DFT results

Task: estimate the DD-PBE0 on HSE06 geometries result for the C-C pair (C_{Si}–Cᵢ) in diamond cubic elemental silicon (charge 0, spin 1, about D2d symmetry, nucleus: Si with 4 Si at 2.35 to 2.36 Å, 9.24 Å from the atom with the most spin, mean of 8 alike) (remark: the isotropic part lacks core polarization).
Answer: isotropic ²⁹Si hyperfine coupling a -3.74 MHz and axial ²⁹Si hyperfine coupling b (A∥ = a + 2b) -0.10 MHz